DFT results

## the gas-phase dissociative electron attachment e⁻ + FeCl2(CO)2 → FeCl2(CO)⁻ + CO
ωB97M-V//ωB97X-D3(BJ) results
remark: not checked against measurements
thermochemical threshold Eth(0 K): -1.76 eV

## electron-attachment-induced OH loss from gas-phase Se(OH)2 giving Se(OH)⁻
ωB97M-V//ωB97X-D3(BJ) results
remark: not checked against measurements
thermochemical threshold Eth(0 K): 1.13 eV

## gas-phase ion-pair formation e⁻ + SiH(NHtBu)2 → Si(NHtBu)2⁺ + H⁻ + e⁻
PBE0-D3(BJ)//ωB97X-D3(BJ) results
remark: not checked against measurements
thermochemical threshold Eth(0 K): 8.37 eV

## the gas-phase ion-pair formation e⁻ + GeFCl2 → GeFCl⁺ + Cl⁻ + e⁻
PBE0-D3(BJ)//ωB97X-D3(BJ) results
remark: not checked against measurements
thermochemical threshold Eth(0 K): 9.01 eV